DFT results

| formula | space group | system | method | remark | surface energy [J/m2] |
|---|---|---|---|---|---|
| hexagonal Re3Pt4 | P63/m | (10-11) surface plane | r2SCAN | - | 2.63 |
| cubic Au2HfAl | Fm-3m | (331) surface plane | PBEsol | perhaps lowered by a distortion | 1.40 |
| tetragonal Ba2AgGaO4 | P4/mmm | (210) surface plane | r2SCAN | - | 0.78 |
| Si3O6S | P21 | (11-1) surface | r2SCAN | perhaps lowered by a distortion | 0.99 |